Within r2SCAN, BaSr2In9 in R-3m is found to have a mean imaginary part of the interband dielectric function from 800 to 2500 nm of 61.
Within r2SCAN, CuAg2Au in P4/nmm is found to have a mean imaginary part of the interband dielectric function from 800 to 2500 nm of 21.
Within r2SCAN, RuRhPt2 in I-4m2 is found to have a mean imaginary part of the interband dielectric function from 800 to 2500 nm of 114.
V4W5 in C2/m was studied in r2SCAN, where its mean imaginary part of the interband dielectric function from 800 to 2500 nm equals 42.
Y4BiAs2Te in P2/m was studied in r2SCAN+rVV10, where its mean imaginary part of the interband dielectric function from 800 to 2500 nm equals 2.9.
Y3Al2Sn4 in C2/m was studied in r2SCAN, where its mean imaginary part of the interband dielectric function from 800 to 2500 nm equals 28.
Within r2SCAN, Lu5Re2C7 in Cmmm is found to have a mean imaginary part of the interband dielectric function from 800 to 2500 nm of 17.
Within r2SCAN, Mg6Pd10Cu in P-31m is found to have a mean imaginary part of the interband dielectric function from 800 to 2500 nm of 32.
Ca2Pt2Ag in C2/c was studied in r2SCAN, where its mean imaginary part of the interband dielectric function from 800 to 2500 nm equals 26.
Within r2SCAN, Hf3Ru2Ag in P4/mmm is found to have a mean imaginary part of the interband dielectric function from 800 to 2500 nm of 30.
Within r2SCAN, MgPt6In in P4/mmm is found to have a mean imaginary part of the interband dielectric function from 800 to 2500 nm of 34.
MnCoB in Fmmm was studied in r2SCAN, where its mean imaginary part of the interband dielectric function from 800 to 2500 nm equals 39.
Within r2SCAN, ZrAuSn2 in P4/nmm is found to have a mean imaginary part of the interband dielectric function from 800 to 2500 nm of 39.
Within r2SCAN, Sc6BiP2Te3 in C2/m is found to have a mean imaginary part of the interband dielectric function from 800 to 2500 nm of 15.
Sc4RuIr3 in I4/mmm was studied in r2SCAN, where its mean imaginary part of the interband dielectric function from 800 to 2500 nm equals 37.
Ta2Ni9Zn in P4/mmm was studied in r2SCAN, where its mean imaginary part of the interband dielectric function from 800 to 2500 nm equals 42.